According to r²SCAN, Hg2ZnS3 (space group No. 36) (gap: HSE06, wavelength: 589, thickness: 500) has a calculated Kane energy of the transition across the least direct gap of 5.14 eV.